HSE06 gives the H interstitial in enargite-type Cu₃PS₄ (remark: further charges may be stable) a charge-state transition level (+/-) referenced to the VBM of 0.63 eV and a charge-state transition level (+/-) under the CBM of 1.61 eV.

r2SCAN with HSE06 band edges gives a Be vacancy in Ag2 Be1 S4 Si1 in #82 (in the growth environment that most promotes this defect) (remark: further charges may be stable) an E_f(q = +3, EF = E_VBM) of 1.70 eV, an E_f(q = +2, EF = E_VBM) of 1.32 eV, an E_f(q = +1, EF = E_VBM) of 1.39 eV, an E_f(q = 0, EF = E_VBM) of 1.89 eV and an E_f(q = -2, EF = E_VBM) of 3.34 eV.

r2SCAN+rVV10 with HSE06 band edges predicts that Co on Ge's site in Cd2Ge2As3P in C2 (in the growth that favours it most) has an E_f(q = +1, EF = E_VBM) of 2.18 eV, an E_f(q = -1, EF = E_VBM) of 2.89 eV, an E_f(q = -2, EF = E_VBM) of 3.49 eV and an E_f(q = -3, EF = E_VBM) of 5.21 eV.

r2SCAN predicts that a neutral Ba vacancy in BaCO3 in Pmmn (Ba-rich) has an E_f (unrelaxed) of 10.46 eV and a total magnetic moment change ΔM of 1.9 μB.